Task: estimate the r²SCAN+rVV10 result for the band of the antisymmetric C-H stretch of CH3 bonded to N (the highest in wavenumber of 3 such; 2 modes per cell) at the reacting site after the step Hf(NMe2)4 → Hf(NMe2)3* + NMe2* on GaN(10-10), clean surface (cell area 1.0 nm²) (remark: not checked against measurements; the product may have lower forms).
Answer: surface-normal component of the infrared intensity per cell 0.1 km/mol

Q: What does r²SCAN+rVV10 on rev-vdW-DF2 geometries give for an ordered monolayer of the phosphonic acid C8H19O3P (R-PO(OH)2 → RPO3H* + ½ H2, R = octyl) on unpassivated θ-TaN(0001), Ta-terminated (3.84 molecules per square nanometre, with 2 in the computational cell) (remark: this kind of calculation missed its lab check; such changes were mostly too negative; a head's P has sunk onto the metal, so it's no plain phosphonate; a packing that reacted further is lower, so the layer may not last; a proton has passed between the heads, so the equation gives their average form)?
A: The coating-induced work function change is -2.28 eV.